Simulation summary

Calculations on a Ga atom (bonded to 5 O; 3.70 Å from the defect) at an O vacancy with one H 4.4 Å away (charge +1; as H on metal; the missing O was bonded to 2 Ga and 1 Zn; the metals nearest to the vacant site are Ga at 1.8 Å, Ga at 2.0 Å, Zn at 2.7 Å, Zn at 2.9 Å and Zn at 3.2 Å) in a-InGaZnO4 cooled at a rate of 3 × 10¹² K/s with DFT-r2SCAN (remark: not checked against measurements; a learned potential made the glass; without the cell's charged background, about 0.2 eV higher per unit of positive charge; with the core hole its sign may differ) yield an initial-state contribution to the Ga 1s binding energy shift from the average over Ga atoms in the defect-free film of 0.17 eV and an initial-state ΔBE(Ga 1s) vs. the same atom without the defect of -0.16 eV. With r2SCAN+rVV10 on rescaled rev-vdW-DF2 geometries, we obtain for N in a subsurface interstitial site below the Si-terminated (021) surface of C49-TiSi2 (axes a < c < b, the most weakly bound atom of an adsorbed layer of 9.8 N atoms/nm² (8 per cell), with the others left on the surface, most stable site up to 2.37 Å deep) (remark: the same calculation in rev-vdW-DF2 missed its lab check on pure metals; the real surface would probably be partly covered by its own adatoms; the layer reconstructs the surface, and other reconstructions may be lower; a whole plane shifted sideways, so it may depend on the slab's size; reference state: metastable, as a structure with one of the layer's atoms under the surface lies lower) an E − E(N on surface) of -0.32 eV. With r2SCAN on HSE06 geometries, we obtain for C_{B}-N_{B} in h-boron nitride (space group P6_3/mmc) (at the measured lattice, charge 0, spin 1/2, about C1 symmetry, nucleus: B with 3 N at 1.43 to 1.44 Å, 2.42 Å from the atom with the most spin, the higher in isotropic coupling's size of 2 such) a CQ(¹¹B) of 3.64 MHz and a Voronoi spin population of the atom of 0.018 electrons. With DFT-HSE06, we obtain for N_{O}-Cu_{i} in α-aluminium oxide (charge +3, spin 3/2, about C1 symmetry, nucleus: Cu with 5 O at 1.91 to 1.98 Å, 1 N at 1.93 Å and 1 Al at 2.28 Å, part of the defect, 1.93 Å from the atom with the most spin) (remark: transition-metal guests' couplings missed their lab check; much of the isotropic part may be the PAW potential's error; the orbital term is left out, and may be large) a ⁶³Cu A-tensor eigenvalue with the smallest absolute value of -169 MHz, an intermediate-magnitude principal value of the ⁶³Cu hyperfine tensor of -182 MHz, a ⁶³Cu principal hyperfine coupling constant (largest in magnitude) of -228 MHz and a ⁶³Cu Fermi contact term due to core polarisation of -90.3 MHz. With ωB97M(2) with measured sublimation enthalpies and rev-vdW-DF2's formation energy of the solid, we obtain for the reaction Ta((CH3)3CN)(N(CH3)2)3(g) + 2 SiH2Cl2(g) → TaSi2(s) + CH3C(CH2)CH3(g) + 2 CH3NCH2(g) + 2 HCN(g) + 7/2 H2(g) + 4 HCl(g) (remark: the same calculation in ωB97M-V missed its lab check) a change in enthalpy on reaction, ΔH, at 298 K of 8.67 eV. Calculations on a Zn atom (bonded to 4 O; 2.52 Å from the defect) at an O vacancy holding one H (charge -1; as H on metal; the missing O was bonded to 2 Ga and 1 Zn; nearest metals Ga at 1.5 Å, Ga at 1.7 Å, Zn at 2.1 Å, Zn at 3.2 Å and Zn at 3.4 Å) in a-In–Ga–Zn–O with cation ratio In:Ga:Zn = 1:1:2 with LAK on r2SCAN geometries (remark: such values missed their lab check; a learned potential made the glass; metals trap two of the electrons, and in HSE06 such forms are almost never as stable as charge +1; the sign means little, as η is near 1) yield a ⁶⁷Zn NMR quadrupolar coupling parameter C_Q of 15.5 MHz. Calculations on Sb dissolved in titanium monocarbide (TiC) (space group Fm-3m) (chemical potentials bounded by the elemental phases or spontaneous vacancy formation, competing compounds not considered) with optB86b-vdW on r2SCAN geometries (remark: not checked against measurements) yield an equilibrium activation energy for diffusion by the interstitial mechanism, relative to its most stable site (Ti-rich limit) of 8.71 eV and an equilibrium activation energy for diffusion by the interstitial mechanism, relative to its most stable site (C-rich limit) of 9.09 eV. With ωB97M-V//ωB97X-D3(BJ), we obtain for the gas-phase protolysis Ti(N(CH3)2)2Cl2 + CH3OH → Ti(N(CH3)2)2(CH3O)Cl + HCl (remark: this method missed its lab check on activation energies; the saddle lies below the separated products) an enthalpy of the singlet transition state relative to the separated reactants at 298 K of 14.1 kJ mol⁻¹. With DFT-HSE06, we obtain for a Si atom (bonded to 1 O at 1.64 Å and 3 Si at 2.35 to 2.38 Å; bonded to the added O; 1.1 Å into the Si from the interface) at an N dangling bond (backed by two Si) with O in place of the N (charge 0; 0.1 Å into the amorphous SiO2 from the interface) in a stack of nitrided SiO2 film on the Si(110) substrate (remark: one small model of the interface) an IAO atomic charge of silicon in the electronic ground state of 0.50 e. Calculations on Ce on Ga's site in Ga3AlP4 (space group P-43m) (an ordered alloy) with G0W0 from r2SCAN + r2SCAN relaxation energies (remark: less sure for a partly filled d or f shell; a doubtful quasiparticle; not converged with the cell's size; not checked against measurements) yield a (+1/0) thermodynamic transition level above the valence band edge of 0.62 eV. With CCSD(T)//ωB97X-D3(BJ), we obtain for the gas-phase proton-transfer reaction RhH(CO)4 + HBr → RhBr(CO)4 + H2 (remark: the same calculation in ωB97M-V missed its lab check on transition metals' reaction enthalpies) a heat of reaction ΔH at 298 K of -16.8 kJ mol⁻¹. With r2SCAN+rVV10, we obtain for Ca-substituted Zn0.67Mg0.33O in the layered hexagonal phase, kept flat, with Ca at 4.17% cation-site occupancy (σ = 0, single SQS configuration, Zn30Mg16Ca2O48) (remark: not checked against measurements) an energy relative to the wurtzite phase of 36.9 meV per formula unit. With rev-vdW-DF2, we obtain for a 5-atom Rh cluster on hydroxylated monoclinic HfO2(-111), with 2.3 terminal OH and 2.3 bridging OH per nm² (lowest form found, unreacted with the surface) (remark: the same calculation in r2SCAN+rVV10 missed its lab check; may include a change of the surface itself) an average adatom–adatom binding energy per atom of the cluster, isolated-adatom reference (positive = attractive) of 0.91 eV. Calculations on S_{Si}-N_{i} in diamond cubic elemental silicon (charge 0, Cs symmetry, atom: the defect's S, with 3 Si as neighbours) with DFT-r2SCAN (remark: a nearby empty level may soften the modes too much; may depend on the cell's size and k-points) yield a highest local vibrational mode (LVM) frequency with only this atom allowed to move of 265 cm⁻¹, a ν̃_E (intermediate-stiffness axis, all other atoms fixed) of 245 cm⁻¹ and a ν̃_E (softest axis, all other atoms fixed) of 191 cm⁻¹. Calculations on atomic Ir on Si-terminated IrSi(011) (b < a < c setting) with 15.3 Si per nm² preadsorbed (cell cross-section 1.57 nm^2) with RPBE//rev-vdW-DF2 (remark: the same calculation in rev-vdW-DF2 missed its lab check on clean surfaces; the surface itself rearranges; an adsorbed state may be short-lived; the layer is metastable) yield an E_form relative to bulk Ir of -1.12 eV and a change in adsorption energy relative to the clean surface (positive = weaker binding) of -2.20 eV. With r2SCAN+rVV10, we obtain for a Cl atom (in Cl2HSi; bonded to Si) of reacted SiHCl3 (split into Cl2HSi (on Ga and O) and Cl (on Ga)) on bare β-Ga2O3 (010) surface (adsorption density 0.73 nm⁻²) (remark: the surface is metastable, as it has a lower form; other products may be lower) a d_Cl-Si of 2.03 Å and a vertical position with respect to the top non-H surface atom prior to adsorption of 2.3 Å. With HSE06 ΔSCF on r2SCAN geometries, we obtain for C_{O}-Y_{Zr} in monoclinic zirconium oxide (charge +3, on the O site with 3 Zr at 2.05 to 2.16 Å, atom: Y with 6 O at 2.12 to 2.30 Å, part of the defect) (remark: such values missed their lab check, which had only other elements) a ΔEB(Y 3d) relative to Y_Zr (q = -1) of 1.22 eV. With rev-vdW-DF2, we obtain for an ordered monolayer of the carboxylic acid C12H24O3 (R-COOH → RCOO* + ½ H2, R = 11-hydroxyundecyl) on pristine Al(111) (4.15 × 10¹⁴ molecules/cm², 2 per cell) a tail gauche bond count of 0 per cell, a mean molecule–substrate bond count of 2 per molecule and a mean bond length between adsorbate O and surface Al of 1.93 Å. Calculations on the reaction Si-O + HBr → Si-Br + H-O of one molecule with one Si-O bond in amorphous organosilicate dielectric (SiCOH) averaging 0.33 methyl groups per silicon atom (simulated as Si30C10O55H30) (for one representative 1.61 Å Si–O bond, attacked Si coordinated by 4 O, leaving O by 2 Si, Si–O–Si angle 138°) with r2SCAN on r2SCAN+rVV10 geometries (remark: the same calculation in r2SCAN+rVV10 missed its lab check on reaction energies; the glass is a bond-switching model) yield a ΔE_rxn (vs. free molecule + empty glass, negative = favourable) of 1.55 eV. Calculations on the band of the symmetric C-H stretch of CH3 bonded to N (the higher in wavenumber of 2 such; 3 modes per cell) at the reacting site after the step N-H* + Hf(NMe2)4 → N-Hf(NMe2)3* + HNMe2 on (10-10) face of beta-Si3N4 carrying 4.5 NH2 sites and 4.5 NH sites per nm² (supercell cross-section 1.3 nm²) with r2SCAN+rVV10 (remark: such values missed their lab check in r2SCAN+rVV10; the product may have lower forms) yield a lowest harmonic frequency in the band of 2911 cm⁻¹, a highest harmonic frequency in the band of 2923 cm⁻¹, a ν̃_harm (E ⊥ surface) of 2922 cm⁻¹ and a ν̃_harm for in-plane polarised light of 2912 cm⁻¹. With PBEsol on HSE06 geometries, we obtain for Ga_{Hf}-Ti_{Hf} in hafnium zirconate (HfZrO4) (space group Pc) (polar orthorhombic phase, Hf and Zr in alternate (001) planes, charge 0, spin 1/2, about C1 symmetry, nucleus: Ti with 7 O at 1.85 to 2.38 Å, part of the defect, 1.85 Å from the atom with the most spin) (remark: transition-metal guests' couplings missed their lab check; a lower, rearranged state exists; much of the isotropic part may be the PAW potential's error; the orbital term is left out, and may be large) a ⁴⁷Ti isotropic hyperfine coupling constant of 3.28 MHz. Calculations on the polar orthorhombic Pca21 phase of ZrO2 in which aluminum replaces 6.25% of the cations, filling consecutive cation planes normal to c one at a time, and 1.56% of the oxygen atoms are removed for charge balance (unstrained Zr30Al2O63 supercell) with DFT-PBEsol (remark: not checked against measurements) yield a lattice parameter a of 5.243 Å, a lattice constant b of 5.039 Å and a unit-cell edge c of 5.060 Å. With RPBE//rev-vdW-DF2, we obtain for the reaction Rh(CH2CHCH2)(CO)2* → Rh(CO)2* + CH2CHCH2* on Al/Rh-terminated RhAl(110) precovered with 5.9 CH3 per nm² (1.01 nm² cell) (remark: the barrier may be too high, as the path starts above the reactants' lowest state; the layer rearranges into a higher form than its reference, and a lower one may exist; the saddle is mainly another motion than the bond's breaking) a TS energy vs. gas-phase reactant of 2.32 eV and a ΔEa,app (covered − clean), with gas-phase reference states of 3.02 eV. Calculations on a single N adatom on Ir(110) with r2SCAN+rVV10 (remark: this method missed its lab check on barriers; the program warned about an electronic state; the slab's magnetism may be an artefact) yield a surface migration energy by the hopping mechanism, easiest direction of 1.082 eV and a hopping diffusion barrier E_hop along the next-easiest direction after the easiest of 1.262 eV. With r2SCAN on r2SCAN+rVV10 geometries, we obtain for the reaction Si-C + CH3OH → Si-OCH3 + H-C of one molecule with one Si-C bond in SiBCN (amorphous, 8 at% H, model formula Si28B24N54C8H10) (site selected as typical, Si–C distance 1.9 Å, first shell of 3 N and 1 C for the attacked Si, 2 B and 2 Si for the leaving C, Si–C–neighbor angles 99°, 107°, 119°) (remark: not checked against measurements; the glass is a bond-switching model; other bonds change too; this glass's gap and easiest reactions may be those of defects) a pre-reactive complex energy relative to the separated reactants (free molecule and empty glass) of -0.68 eV. Calculations on Sc on Mg's site in MgZnSe2 (space group P-4m2) (an ordered alloy) with DD-RSH-CAM yield a closest scandium–selenium distance, charge state +1 of 2.56 Å, a displacement of Sc from the lattice site in charge state +1 of 0.01 Å, a closest scandium–selenium distance, charge state 0 of 2.63 Å and a displacement of Sc from the lattice site in charge state 0 of 0.01 Å. Calculations on the Si–N bond-breaking reaction of Si(NHSiH3)(NH2)2-NHSiH3 (a cluster representing silicon nitride) with HF and H3PO4 in water (1 M pre-complexed etchant, +3 explicit H2O, associative route) with PBE0-D3(BJ)/SMD//B3LYP-D4 (remark: this method missed its lab check) yield a ΔG(INT3, adduct) vs. separated reactants at 25 °C of -84.3 kJ mol⁻¹, a G_rel of the 4th TS (Si–N bond-breaking step, 25 °C, separated reactants as reference) of -61.4 kJ mol⁻¹ and a free energy of the product complex with respect to the isolated reactants at 25 °C of -107.2 kJ mol⁻¹. With r2SCAN with semicore states, we obtain for an O atom (bonded to 2 In, 1 Ga and 1 Zn at 1.93 to 2.19 Å) in amorphous In-Ga-Zn oxide (In:Ga:Zn = 2:3:1) (defect-free, quenched sample 3) (remark: such values missed their lab check; a learned potential made the glass) an oxygen-17 quadrupolar coupling C_Q of -2.63 MHz. With ωB97M-V//r2SCAN+rVV10, we obtain for the reaction Mg* + Cl* + Htfac(g) → Mg(tfac)* + HCl(g) (tfac = trifluoroacetylacetonate) at a top Mg atom (originally bonded to 5 Cl) on MgCl2(10-14) (1.56 nm² cell) (remark: not checked against measurements) a reaction energy for uptake of the ligand of -0.20 eV. With HSE06 ΔSCF on r2SCAN geometries, we obtain for an O atom (neighbours Ga at 1.85 Å (which has 4 O), Ga at 1.86 Å (4 O), In at 2.18 Å (6 O)) in a-InGaO (In:Ga = 1:5) (defect-free quenched configuration #6) (remark: not checked against measurements; a learned potential made the glass) an O 1s core-level binding energy shift relative to the O average in the defect-free film of -0.36 eV. Calculations on F_{C}-Ti_{Si} in 4H-carborundum (space group P6_3mc) (ground-state structure at each charge state q) with DD-r2SCAN (remark: not checked against measurements) yield a defect relaxation volume in charge state +1 at EF = E_VBM of 7.2 Å³, a V_rel (q = +1, EF = CBM) of 7.7 Å³, a ∂E^f/∂ε_biax, (001) plane, tensile ε > 0, q = +1, EF = VBM of -204 meV/%, a strain sensitivity of the defect formation energy under [100] uniaxial tensile stress, signed minimum over orientations (q = +1, Fermi level at VBM) of -97 meV/% and an upper limit over orientations of the formation energy vs. tensile strain slope, uniaxial stress along [100], charge +1, Fermi energy at the valence band edge of -51 meV/%. With harmonic transition-state theory on r2SCAN+rVV10//rev-vdW-DF2, we obtain for the AlH(CH3)2Cl* + Cu* → AlH(CH3)Cl* + Cu(CH3)* step on Al/Cu-terminated θ-phase CuAl2(101) (remark: the same calculation in rev-vdW-DF2 missed its lab check on barriers; a bond is so stretched that an adsorbate may be little more than its pieces; the saddle is only one stage's, and another may be higher; the barrier may be far too high, as the path may not begin at the reactant's lowest pose; DFT didn't follow the whole path) a log10 k_fwd (s⁻¹ per site, unit coverages) at 200 °C of 0.1, a log10 k_fwd (s⁻¹ per site, unit coverages) at 300 °C of 2.2 and a log10 k_fwd (s⁻¹ per site, unit coverages) at 400 °C of 3.7.